Computed values

When the Va_Na^{×} defect in NaFeAs (P4/nmm) (24-atom simulation cell, with respect to the elemental phases) is calculated with LAK (remark: doubtful: it includes the strain energy of another functional's geometry), the defect formation energy is -2.75 eV.
When the Va_N^{×} defect (site 4 of 6) in In5AlN6 (P3m1) (36-atom simulation cell, with respect to the elemental phases) is calculated with MACE-MPA-0 (machine-learned potential), the defect formation energy is 1.94 eV.
We ran DFT-PBEsol on a neutral Pd vacancy (12-fold site) in Pd5CdAs (P4/mmm) (28-atom cell, from the pure elements) and found that its defect formation energy is 1.35 eV.
We ran WC on the Ga_Al^{×} defect in ordered Ga0.5Al0.5P (R3m) (28-atom simulation cell, with respect to the elemental phases) (remark: doubtful: it includes the strain energy of another functional's geometry) and found that its defect formation energy is 0.44 eV.
When the P_Sb^{×} defect in GaAlPSb (Cm) (biaxial ε_∥ = -1.5%, (10-10) plane in the ordered lattice's basis, cell size 36 atoms, μ_i at pure-element values) is calculated with DFT-PBEsol, the defect formation energy is -0.94 eV.
We ran DFT-PBEsol on the N_i^{×} defect in NiAs-type RhTe (supercell of 32 atoms, under rhodium-rich conditions) (remark: doubtful) and found that its defect formation energy is 2.72 eV.
When the Va_O^{×} defect in bromellite (BeO) (supercell of 36 atoms, under beryllium-rich conditions) is calculated with DFT-PBEsol, the defect formation energy is 1.85 eV.
We ran DFT-PBEsol on the Ge_Sb^{×} defect (site 2 of 2) in SnGeSb4Te8 (P-1) (28-atom simulation cell, with respect to the elemental phases) and found that its defect formation energy is 0.02 eV.
We ran MACE-MPA-0 (machine-learned potential) on the Va_Si^{×} defect in HfSiSe (P4/nmm) (24-atom simulation cell, with respect to the elemental phases) (remark: doubtful: it relaxed to a cell whose proportions differ from the given one's by over 8%) and found that its defect formation energy is 2.07 eV.
When the Ge_Sn^{×} defect in ordered Si0.5Ge0.25Sn0.25 (R3m) (52-atom simulation cell, with respect to the elemental phases) is calculated with DFT-PBE, the defect formation energy is -0.36 eV.
When the Y_Cu^{×} defect in YAuCu4 (F-43m) (24-atom simulation cell, with respect to the elemental phases) is calculated with SevenNet-l3i5 (machine-learned potential), the defect formation energy is 1.37 eV.
When a neutral Ar interstitial in GeSi5N8 (Pm) (28-atom cell, from the pure elements) is calculated with DFT-PBEsol, the defect formation energy is 2.82 eV.